Calculated properties

We ran r²SCAN, for its lowest face on Nd2Ta2O7Cl2 (space group C2/m) (remark: 4f levels left out) and found that its E<sub>surf</sub> is 0.76 J/m² and its ionization potential of the surface is 8.08 eV.
We ran r²SCAN, for its lowest face on trigonal Fe<sub>5</sub>Sn (space group P-3m1) and found that its E<sub>surf</sub> is 1.62 J/m² and its work function Φ is 4.57 eV.